Relaxed structures from a DFT study of In(acac)3 adsorbed on hydroxylated β-Ga2O3(010), with 5.8 terminal OH and 5.8 bridging OH per nm²

They can include metastable forms and reference structures, such as a clean host or a free molecule. Learned potentials proposed many of the starting structures, and made any amorphous part.

A slab (C15Ga72H69InO138), relaxed in r2SCAN+rVV10 with the first 96 atoms held:
295
Lattice="14.7104 0 0 -4.4115 14.0154 0 0 0 36" pbc="T T F"
H 5.008 3.412 5
H 8.441 8.084 5
H -2.836 12.756 5
H 7.893 0.431 5.139
H 9.498 3.09 5.079
H 11.326 5.103 5.139
H -1.779 7.761 5.079
H 0.048 9.774 5.139
H 1.654 12.433 5.079
H 12.635 1.206 5.336
H 1.358 5.877 5.336
H 4.791 10.549 5.336
O 10.323 3.502 5.364
O -0.954 8.173 5.364
O 2.478 12.845 5.364
O 8.291 1.228 5.535
O 11.724 5.899 5.535
O 0.447 10.571 5.535
O 13.489 1.048 5.75
O 2.212 5.719 5.75
O 5.645 10.391 5.75
O 5.102 3.71 5.909
O 8.535 8.382 5.909
O -2.743 13.053 5.909
H 9.914 0.889 6.333
H -1.364 5.561 6.333
H 2.069 10.233 6.333
H 1.033 0.65 6.401
H 2.525 4.18 6.381
H 4.466 5.321 6.401
H 5.958 8.852 6.381
H 7.899 9.993 6.401
H 9.391 13.524 6.381
H 6.854 3.917 6.567
H 10.287 8.589 6.567
H -0.99 13.261 6.567
Ga 7.335 1.66 7.008
Ga 10.814 2.934 6.998
Ga 10.768 6.331 7.008
Ga -0.463 7.606 6.998
Ga -0.509 11.003 7.008
Ga 2.97 12.278 6.998
O 10.57 1.066 7.053
O 0.916 1.293 7.136
O 2.615 3.455 7.065
O -0.707 5.738 7.053
O 4.349 5.965 7.136
O 6.048 8.127 7.065
O 2.726 10.41 7.053
O 7.782 10.637 7.136
O 9.481 12.798 7.065
O 5.57 1.182 7.155
Ga 13.85 2.091 7.242
O 7.525 3.516 7.152
O 12.559 3.455 7.205
O 9.003 5.854 7.155
Ga 2.572 6.763 7.242
O 1.282 8.126 7.205
O 10.958 8.188 7.152
O -2.274 10.526 7.155
Ga 6.005 11.435 7.242
O 4.715 12.798 7.205
O -0.319 12.86 7.152
Ga 4.351 2.613 7.259
Ga 7.784 7.285 7.259
Ga -3.493 11.957 7.259
Ga 8.394 4.597 8.533
Ga -2.884 9.269 8.533
Ga 0.549 13.941 8.533
Ga 9.758 0.061 8.556
Ga 1.77 0.637 8.643
O 8.154 1.129 8.585
O 3.483 1.302 8.596
O -0.02 3.383 8.602
O 9.978 3.512 8.553
Ga 1.696 4.046 8.585
Ga 13.19 4.732 8.556
Ga 5.202 5.309 8.643
O 11.587 5.801 8.585
O 6.916 5.973 8.596
O 3.413 8.055 8.602
O -1.3 8.184 8.553
Ga 5.129 8.718 8.585
Ga 1.913 9.404 8.556
Ga 8.636 9.98 8.643
O 0.309 10.472 8.585
O 10.349 10.645 8.596
O 6.846 12.727 8.602
O 2.133 12.855 8.553
Ga 8.562 13.39 8.585
O 13.198 1.173 8.746
O 1.921 5.845 8.746
O 5.354 10.517 8.746
O 4.974 3.508 8.767
O 8.407 8.18 8.767
O -2.871 12.852 8.767
O 10.537 1.04 10.046
O -0.735 5.722 10.04
O -0.222 12.982 10.049
O 5.625 1.142 10.122
Ga 7.359 1.825 10.083
Ga 10.792 2.854 10.065
O 2.505 3.475 10.145
O 12.529 3.53 10.133
O 7.621 3.634 10.051
O 9.061 5.811 10.124
Ga 10.79 6.505 10.075
Ga -0.483 7.539 10.073
O 1.256 8.21 10.137
O 5.956 8.155 10.147
O 11.056 8.315 10.055
O 2.698 10.387 10.057
O -2.216 10.491 10.143
Ga -0.478 11.171 10.087
Ga 2.936 12.202 10.083
O 4.682 12.871 10.148
O 0.929 1.194 10.181
Ga 13.995 2.18 10.208
Ga 4.149 2.487 10.2
O 4.377 5.883 10.178
Ga 2.721 6.865 10.193
Ga 7.598 7.159 10.211
O 7.802 10.541 10.188
Ga 6.15 11.524 10.214
Ga -3.688 11.836 10.222
O 9.365 12.815 10.157
Ga 9.782 0.142 11.571
O 8.138 1.132 11.607
O 3.433 1.225 11.624
O -0.014 3.466 11.631
O 10.009 3.524 11.589
Ga 8.37 4.526 11.568
Ga -1.486 4.818 11.56
O 11.582 5.817 11.588
O 6.898 5.884 11.635
O 3.447 8.136 11.624
O -1.263 8.21 11.606
Ga 11.804 9.213 11.575
Ga 1.969 9.494 11.607
O 0.317 10.487 11.605
O 2.153 12.86 11.618
Ga 0.523 13.893 11.56
Ga 1.707 0.53 11.721
O 13.249 1.279 11.737
O 4.893 3.402 11.713
Ga 1.72 4.149 11.678
Ga 5.162 5.209 11.704
O 1.996 5.958 11.711
O 8.357 8.056 11.734
Ga 5.181 8.81 11.69
Ga 8.593 9.874 11.719
O 10.328 10.559 11.663
O -2.972 12.737 11.745
O 6.846 12.806 11.658
Ga 8.596 13.477 11.707
O 5.415 10.626 11.754
O 10.577 1.129 13.028
O 7.56 3.525 13.025
O -0.699 5.809 13.02
O 10.991 8.213 13.026
O -0.319 12.878 12.988
O 5.574 1.071 13.117
Ga 7.293 1.725 13.134
Ga 10.829 2.929 13.122
Ga 10.767 6.409 13.119
Ga -0.412 7.598 13.126
O 2.741 10.462 13.101
Ga -0.489 11.072 13.14
O 0.912 1.217 13.229
Ga -0.675 2.286 13.218
Ga 4.096 2.428 13.181
O 2.516 3.53 13.222
O 12.533 3.628 13.164
O 9.063 5.703 13.158
O 4.379 5.848 13.24
Ga 2.804 6.948 13.181
Ga 7.58 7.053 13.213
O 6.001 8.145 13.206
O 1.289 8.291 13.152
O -2.209 10.404 13.223
O 7.788 10.534 13.239
Ga 6.191 11.631 13.233
Ga 2.932 12.261 13.178
O 4.652 12.947 13.234
Ga 10.988 11.757 13.267
O 9.384 12.83 13.254
Ga 8.237 4.413 14.539
Ga -1.363 4.909 14.53
O 3.474 8.185 14.526
Ga 11.66 9.083 14.547
Ga 0.246 13.793 14.506
Ga 9.914 0.251 14.553
O 3.46 1.224 14.574
O -0.043 3.543 14.591
O 9.979 3.553 14.643
O 6.947 5.802 14.584
O 11.611 5.791 14.64
O 1.839 5.975 14.586
O -1.289 8.236 14.642
O 0.429 10.43 14.621
O 10.368 10.47 14.623
O 6.806 12.892 14.593
O 1.977 13.004 14.616
O 8.147 1.105 14.671
O 13.208 1.273 14.725
O 4.992 3.404 14.674
O 8.406 8.081 14.735
Ga 2.091 9.47 14.653
O -2.917 12.856 14.671
Ga 1.72 0.693 14.811
Ga 1.687 4.118 14.769
Ga 5.204 5.273 14.791
Ga 5.194 8.691 14.767
Ga 8.626 9.956 14.785
O 5.438 10.572 14.802
Ga 8.548 13.422 14.795
H -2.17 12.505 15.211
H 8.11 1.802 15.373
H 10.064 2.878 15.367
H 4.449 3.109 15.425
H 1.905 6.523 15.389
H 11.551 6.465 15.364
H -1.2 7.62 15.399
H 13.83 1.486 15.457
H 7.776 7.849 15.452
H 6.157 10.738 15.473
H 0.214 10.797 15.496
H 2.343 12.976 15.517
H 3.894 10.793 15.639
O 2.965 10.646 15.907
O -0.636 12.918 15.887
O 10.323 1.265 16.039
O 7.832 3.448 16.059
O -0.951 5.815 16.079
O 11.281 8.093 16.064
O 0.807 1.176 16.294
O 2.447 3.622 16.337
O 6.005 8.044 16.267
O 1.478 8.226 16.306
O 7.71 10.458 16.272
H 11.175 1.072 16.439
O 4.481 5.617 16.409
H 10.383 8.212 16.386
H 6.218 1.442 16.545
H 7.025 3.722 16.502
H -0.138 12.407 16.544
O 9.02 12.883 16.451
H 3.053 4.322 16.638
H -0.314 5.348 16.624
H 8.136 11.275 16.6
H 1.226 1.95 16.7
H 4.852 6.464 16.706
H 9.887 13.222 16.705
H 6.221 8.766 16.874
H 4.522 1.241 17.061
C 0.801 7.92 17.324
O 0.465 10.838 17.303
C 5.563 1.278 17.401
H 1.706 5.953 17.425
H -2.162 11.217 17.436
O 2.144 13.146 17.379
C -0.441 10.033 17.788
C -0.271 8.674 17.877
In 2.543 11.081 17.926
H 6.951 12.602 18.034
H 5.654 2.118 18.091
C 1.172 6.663 18.056
C 1.485 13.993 18.071
O 4.541 11.795 18.2
C -1.692 10.691 18.274
H 0.308 6.196 18.526
H -0.995 8.117 18.456
O 3.219 9.214 18.698
H -2.403 9.976 18.68
C 5.527 11.155 18.686
H 4.234 6.826 18.771
H 1.855 6.972 18.852
C 6.769 11.963 18.899
H -1.448 11.456 19.015
C 4.415 8.931 19.05
C 5.515 9.798 19.052
H 7.644 11.347 19.093
H 6.448 9.389 19.415
C 1.023 13.79 19.378
C 4.612 7.52 19.524
H 5.654 7.292 19.735
H 4.885 0.596 19.818
H 6.601 12.624 19.755
O 1.804 11.582 19.856
C 1.192 12.655 20.177
H 4.019 7.366 20.43
C 0.617 12.651 21.565
H -0.07 11.807 21.662
H 0.097 13.574 21.809
H 1.423 12.484 22.281

A slab (C15Ga72H69InO138), relaxed in r2SCAN+rVV10 with the first 96 atoms held:
295
Lattice="14.7104 0 0 -4.4115 14.0154 0 0 0 36" pbc="T T F"
H 5.008 3.412 5
H 8.441 8.084 5
H -2.836 12.756 5
H 7.893 0.431 5.139
H 9.498 3.09 5.079
H 11.326 5.103 5.139
H -1.779 7.761 5.079
H 0.048 9.774 5.139
H 1.654 12.433 5.079
H 12.635 1.206 5.336
H 1.358 5.877 5.336
H 4.791 10.549 5.336
O 10.323 3.502 5.364
O -0.954 8.173 5.364
O 2.478 12.845 5.364
O 8.291 1.228 5.535
O 11.724 5.899 5.535
O 0.447 10.571 5.535
O 13.489 1.048 5.75
O 2.212 5.719 5.75
O 5.645 10.391 5.75
O 5.102 3.71 5.909
O 8.535 8.382 5.909
O -2.743 13.053 5.909
H 9.914 0.889 6.333
H -1.364 5.561 6.333
H 2.069 10.233 6.333
H 1.033 0.65 6.401
H 2.525 4.18 6.381
H 4.466 5.321 6.401
H 5.958 8.852 6.381
H 7.899 9.993 6.401
H 9.391 13.524 6.381
H 6.854 3.917 6.567
H 10.287 8.589 6.567
H -0.99 13.261 6.567
Ga 7.335 1.66 7.008
Ga 10.814 2.934 6.998
Ga 10.768 6.331 7.008
Ga -0.463 7.606 6.998
Ga -0.509 11.003 7.008
Ga 2.97 12.278 6.998
O 10.57 1.066 7.053
O 0.916 1.293 7.136
O 2.615 3.455 7.065
O -0.707 5.738 7.053
O 4.349 5.965 7.136
O 6.048 8.127 7.065
O 2.726 10.41 7.053
O 7.782 10.637 7.136
O 9.481 12.798 7.065
O 5.57 1.182 7.155
Ga 13.85 2.091 7.242
O 7.525 3.516 7.152
O 12.559 3.455 7.205
O 9.003 5.854 7.155
Ga 2.572 6.763 7.242
O 1.282 8.126 7.205
O 10.958 8.188 7.152
O -2.274 10.526 7.155
Ga 6.005 11.435 7.242
O 4.715 12.798 7.205
O -0.319 12.86 7.152
Ga 4.351 2.613 7.259
Ga 7.784 7.285 7.259
Ga -3.493 11.957 7.259
Ga 8.394 4.597 8.533
Ga -2.884 9.269 8.533
Ga 0.549 13.941 8.533
Ga 9.758 0.061 8.556
Ga 1.77 0.637 8.643
O 8.154 1.129 8.585
O 3.483 1.302 8.596
O -0.02 3.383 8.602
O 9.978 3.512 8.553
Ga 1.696 4.046 8.585
Ga 13.19 4.732 8.556
Ga 5.202 5.309 8.643
O 11.587 5.801 8.585
O 6.916 5.973 8.596
O 3.413 8.055 8.602
O -1.3 8.184 8.553
Ga 5.129 8.718 8.585
Ga 1.913 9.404 8.556
Ga 8.636 9.98 8.643
O 0.309 10.472 8.585
O 10.349 10.645 8.596
O 6.846 12.727 8.602
O 2.133 12.855 8.553
Ga 8.562 13.39 8.585
O 13.198 1.173 8.746
O 1.921 5.845 8.746
O 5.354 10.517 8.746
O 4.974 3.508 8.767
O 8.407 8.18 8.767
O -2.871 12.852 8.767
O 10.555 1.047 10.03
O 7.615 3.642 10.045
O -0.729 5.718 10.037
O 11.047 8.314 10.047
O 2.701 10.39 10.04
O 5.623 1.15 10.138
Ga 7.356 1.833 10.077
Ga 10.795 2.862 10.066
O 12.538 3.526 10.142
O 9.054 5.821 10.127
Ga 10.786 6.505 10.072
Ga -0.483 7.533 10.069
O 1.257 8.199 10.137
O -2.222 10.497 10.131
Ga -0.486 11.178 10.076
Ga 2.944 12.205 10.072
O 4.689 12.87 10.132
O -0.227 12.988 10.051
O 0.941 1.197 10.188
Ga 14.003 2.179 10.214
Ga 4.158 2.496 10.224
O 2.506 3.474 10.157
O 4.37 5.867 10.188
Ga 2.722 6.849 10.212
Ga 7.583 7.163 10.214
O 5.938 8.149 10.152
O 7.81 10.546 10.185
Ga 6.158 11.521 10.205
Ga -3.686 11.839 10.221
O 9.38 12.825 10.153
Ga 9.808 0.138 11.544
O 8.167 1.137 11.582
O 9.999 3.548 11.579
Ga 8.353 4.549 11.559
Ga -1.466 4.819 11.564
O 11.591 5.806 11.578
O 3.429 8.136 11.643
O -1.277 8.221 11.584
Ga 11.792 9.218 11.559
Ga 1.958 9.488 11.567
O 0.313 10.487 11.585
O 6.867 12.805 11.635
O 2.16 12.892 11.593
Ga 0.513 13.886 11.573
Ga 1.721 0.543 11.732
O 3.458 1.218 11.664
O 0.002 3.467 11.653
Ga 1.752 4.129 11.717
Ga 5.14 5.205 11.736
O 1.993 5.946 11.746
O 6.875 5.889 11.65
O 8.314 8.068 11.732
Ga 5.172 8.8 11.705
Ga 8.586 9.876 11.723
O 5.427 10.617 11.734
O 10.32 10.563 11.655
Ga 8.606 13.479 11.7
O 13.28 1.278 11.753
O 4.877 3.394 11.75
O -2.951 12.744 11.755
O 10.621 1.163 12.984
O 7.555 3.509 12.991
O -0.687 5.843 13.01
O 10.989 8.188 13.004
O 2.762 10.506 13.01
O -0.297 12.867 13.014
Ga 7.351 1.703 13.119
Ga 10.812 2.969 13.114
O 9.036 5.728 13.15
Ga 10.757 6.382 13.099
Ga -0.463 7.648 13.128
Ga -0.507 11.061 13.12
Ga 2.976 12.307 13.134
O 4.697 12.977 13.146
O 5.635 1.04 13.198
Ga -0.664 2.292 13.237
O 12.532 3.626 13.178
Ga 2.753 6.962 13.23
Ga 7.555 7.087 13.244
O 1.252 8.315 13.156
O -2.228 10.395 13.168
O 7.801 10.546 13.246
Ga 6.194 11.606 13.216
Ga 11.004 11.758 13.248
O 9.398 12.824 13.239
O 0.932 1.211 13.253
Ga 4.137 2.402 13.273
O 2.541 3.489 13.27
O 4.357 5.887 13.256
O 5.97 8.174 13.253
Ga 9.965 0.242 14.475
Ga 8.142 4.403 14.517
Ga -1.334 4.953 14.532
Ga 11.629 9.078 14.511
Ga 2.098 9.626 14.535
O 3.517 1.115 14.627
O 8.254 1.073 14.643
O -0.054 3.581 14.587
O 9.904 3.639 14.605
O 11.613 5.746 14.626
O 6.939 5.836 14.617
O 8.442 8.147 14.644
O 3.372 8.241 14.58
O 0.341 10.428 14.64
O 10.391 10.498 14.628
O 6.823 12.886 14.565
Ga 0.358 13.719 14.553
O 5.004 3.485 14.659
O 1.929 5.962 14.743
O -1.352 8.253 14.66
O 5.368 10.615 14.734
O 2.118 12.918 14.668
Ga 1.753 0.666 14.827
O 13.255 1.249 14.784
Ga 1.697 4.089 14.807
Ga 5.184 5.344 14.828
Ga 5.119 8.743 14.8
Ga 8.633 9.998 14.81
O -2.93 12.805 14.792
Ga 8.574 13.383 14.791
H 9.118 7.738 15.216
H 5.671 3.083 15.25
H -1.243 7.509 15.336
H 0.243 11.135 15.345
H 8.097 1.748 15.353
H 10.108 3.156 15.429
H 11.49 6.403 15.353
H 6.03 10.796 15.444
H 2.222 12.209 15.37
H 13.919 1.434 15.504
H 2.595 6.136 15.453
H -3.575 12.612 15.51
H 11.695 1.498 15.571
O 10.757 1.333 15.81
O 7.421 3.316 15.848
O 10.88 7.985 15.867
O -0.904 6.063 15.965
O 2.521 10.666 16.006
O -0.139 12.637 15.982
H -1.089 12.663 16.134
H 0.018 6.002 16.234
O 0.831 1.211 16.277
O 4.201 5.778 16.28
O 7.655 10.414 16.273
H 3.433 10.587 16.3
O 9.332 12.722 16.294
O 5.629 8.151 16.421
O 2.198 3.571 16.455
H 1.262 2.015 16.627
H 7.929 3.28 16.679
H 3.014 4.009 16.734
H 4.602 6.569 16.684
H 6.487 8.509 16.678
H 8.029 11.227 16.654
H 11.057 8.226 16.78
H 5.983 1.453 16.92
H 9.061 13.289 17.044
H 8.739 5.944 17.134
O 12.387 2.809 17.529
O 9.757 3.515 17.508
O 8.426 1.334 17.706
H -0.039 3.955 17.714
H 5.693 10.671 17.722
C 6.133 0.821 17.8
H 1.035 13.992 17.77
C 7.572 0.397 17.858
In 10.609 1.424 17.932
O 5.831 13.251 17.909
C 10.198 4.622 17.973
C 12.563 3.938 18.077
C 9.176 5.717 18.113
C 4.779 12.569 18.115
C 3.471 13.07 18.074
H 2.653 12.375 18.2
C 11.525 4.857 18.326
O 12.547 0.334 18.36
H 0.458 0.355 18.437
C 4.995 11.116 18.433
C -0.742 4.274 18.485
H 9.592 6.633 18.531
H 4.068 10.546 18.462
H 5.91 1.452 18.665
H -0.611 5.333 18.699
H 8.354 5.369 18.743
H 11.785 5.819 18.746
H 10.169 12.919 19.237
C 10.246 14.005 19.333
C 13.275 0.575 19.368
H -0.511 3.697 19.386
H 5.475 11.051 19.413
O 10.613 1.868 19.987
H 0.53 0.229 20.22
C 12.888 1.329 20.494
C 11.643 1.906 20.746
H 13.636 1.452 21.266
H 11.215 3.7 21.786
C 11.431 2.657 22.029
H 10.551 2.26 22.537
H 12.292 2.611 22.692
